DFT results

Calculations on SrCaTi2O6 in I-42m (-1.5% biaxial strain in the (001) plane) with PBEsol yield a strain normal to the (001) plane of 1.061 %.
With PBEsol, we obtain for Sr2HfTiO6 in No. 87 (biaxially strained by +1.2% in the (001) plane) a strain normal to the (001) plane of -0.700 %.
Calculations on La2ScAlO6 in No. 87 (biaxially strained by +1.6% in the (001) plane) with PBEsol yield a strain normal to the (001) plane of -0.968 %.
Calculations on CaPd2As2 in No. 139 (biaxially strained by +3% in the (001) plane) with PBEsol yield a strain normal to the (001) plane of -3.222 %.
Calculations on Pb4C3Ge in No. 115 (biaxially strained by -3% in the (001) plane) with PBEsol yield a strain normal to the (001) plane of 5.611 %.
With PBE+D3(BJ), we obtain for CdHgBr4 in P-4m2 (+2% biaxial strain in the (001) plane) a strain normal to the (001) plane of -3.391 %.
Calculations on Cu2MnGaSe4 in I-4 (-0.8% biaxial strain in the (001) plane) with PBE yield a strain normal to the (001) plane of 1.040 %.
Calculations on Cd2TeSe in P-4m2 (-1.5% biaxial strain in the (001) plane) with PBE yield a strain normal to the (001) plane of 1.990 %.
Calculations on BaPbZr2O6 in No. 123 (biaxially strained by -1% in the (001) plane) with PBE yield a strain normal to the (001) plane of 0.595 %.
Calculations on CdHgBr2I2 in No. 115 (biaxially strained by +1.5% in the (001) plane) with PBE+D3(BJ) yield a strain normal to the (001) plane of -2.450 %.
With PBEsol, we obtain for LaAgPb5 in P4/mmm (-0.75% biaxial strain in the (001) plane) a strain normal to the (001) plane of 1.044 %.
Calculations on Nb4CN2 in I4/mmm (+1.5% biaxial strain in the (001) plane) with r2SCAN yield a strain normal to the (001) plane of -0.745 %.
With PBEsol, we obtain for ordered AlAs0.4Sb0.6 in No. 119 (biaxially strained by +0.5% in the (001) plane) a strain normal to the (001) plane of -0.515 %.
With PBE, we obtain for ordered MgS0.5Se0.5 in No. 115 (biaxially strained by +1.2% in the (001) plane) a strain normal to the (001) plane of -1.702 %.
With PBEsol, we obtain for BaPd2CTe in No. 99 (biaxially strained by -1% in the (001) plane) a strain normal to the (001) plane of 1.227 %.
With PBEsol, we obtain for layered perovskite Sr2RuO4 (biaxially strained by -2.25% in the (001) plane) a strain normal to the (001) plane of 1.267 %.